crystal	symmetry	case	method	remark	result
NbP (niobium monophosphide)	P$\bar{6}$m2	+1.5% (0001) biaxial strain	MS2	-	DOS near E$_{F}$ (about ±0.2 eV) 0.244 states/eV per atom; ⟨v$_{F}$⟩ 3.411 10⁵ m/s
CuAl$_{7}$	C2/m	-3.6% (001) biaxial strain	DFT (r2SCAN)	-	DOS near E$_{F}$ (about ±0.2 eV) 0.335 states/eV per atom; half-trace of the in-plane stress tensor (compression negative) -7.328 GPa
CoNi2Si6	Immm	at 10 GPa	MS2	-	DOS near E$_{F}$ (about ±0.2 eV) 0.118 states/eV per atom
Zn$_{3}$Pt$_{3}$Si$_{2}$	Pmmm	at a pressure of 12 GPa	WC	-	DOS near E$_{F}$ (about ±0.2 eV) 0.262 states/eV per atom
InGa$_{2}$AlSe$_{6}$	R3	+0.8% (0001) biaxial strain	DFT (PBEsol)	doubtful	DOS near E$_{F}$ (about ±0.2 eV) 0.014 states/eV per atom
Pb$_{4}$Ge$_{5}$C	R3m	lattice parameters set to Sn$_{4}$Ge$_{5}$C values	DFT (PBEsol)	-	DOS near E$_{F}$ (about ±0.2 eV) 0.265 states/eV per atom
Hf2VCN2	P3m1	on the lattice of Ti2VCN2	r2SCAN+rVV10	-	DOS near E$_{F}$ (about ±0.2 eV) 0.327 states/eV per atom
MnP-type nickel monosilicide	-	-1.5% (100) biaxial strain	DFT (PBE)	-	DOS near E$_{F}$ (about ±0.2 eV) 0.289 states/eV per atom; energy relative to the unstrained structure 5.111 meV per atom; half-trace of the in-plane stress tensor (compression negative) -4.389 GPa